Computed values

Compound, System, Theory, Remark, C-H distance in the transition state (breaking bond) [Å], Magnitude of the transition state's imaginary frequency (rigid slab) [cm-1], Net Bader charge on the adsorbate in the transition state [e], Zero-point correction to the forward barrier [eV]
reaction Me-amd* → CH3NC(CH3)NCH2* + H* on Al-terminated NiAl(100), "Me-amd: N,N'-dimethylacetamidinate", rev-vdW-DF2, -, 1.66, 685, -2.42, -0.16
reaction Ti(CH3CH(CH3)O)4* → Ti(CH3CH(CH3)O)3(CH3C(CH3)O)* + H* on Si-terminated C54-TiSi2(111) precovered with 8.8 Si per nm², 1.82 nm² cell, rev-vdW-DF2, "the barrier may be too high, as the path starts above the reactants' lowest state; the search may have missed a lower arrangement of the layer", 2.21, 30, -0.56, -0.18
"CH₃NCH₂* dissociation into CH₃NCH* + H* on ScSi(010) (Sc/Si termination, c < a < b setting)", -, rev-vdW-DF2, -, 1.79, 725, -1.21, -0.14
the reaction chd* → cyclo[CH2CHCHCHCHCH]* + H* on Ru(0001) precovered with 1.3 dmpd per nm², "1.59 nm² cell, chd: 1,3-cyclohexadiene, dmpd: 2,4-dimethylpentadienyl", rev-vdW-DF2, -, 1.34, 257, -0.46, -0.11
CH₃OH* → CH₂OH* + H* on Ir(211) precovered with 9.1 CO/nm², 1.09 nm² cell, rev-vdW-DF2, -, 1.51, 837, 0.13, -0.15
the reaction Co(acac)3* → Co(CH3C(O)CHC(CH2)O)(acac)2* + H* on Si-terminated CoSi2(111) precovered with 5.4 Cl per nm², "1.49 nm² cell, acac: acetylacetonate", rev-vdW-DF2, -, 1.62, 1239, -1.33, -0.15
reaction Pt(CH3)2(CO)2* → Pt(CH2)(CH3)(CO)2* + H* on Si-terminated PtSi(011) (axes b < a < c) precovered with 3.8 N(CH3)2 per nm², 1.58 nm² cell, rev-vdW-DF2, -, 1.49, 1184, -1.34, -0.19